Computed values

Crystal & System & Method & Remark & non-dissociative adsorption energy (negative if bound) [eV] \\
\hline
methylated amorphous SiO2 (a model of SiOCH), with 2.8 Si-CH3 and 1.4 OH per nm² & pentakis(dimethylamido)tantalum adsorbed on a full inhibitor layer of (dimethylamino)trimethylsilane (bound by SiMe3(NMe2) + H* → SiC3H9* + C2H7N; 0.7 per nm²), 1.45 nm² cell & ωB97M-V//r²SCAN+rVV10 & not checked against measurements; one patch of a glass that a learned potential made; the slab may have a lower form & -0.93 \\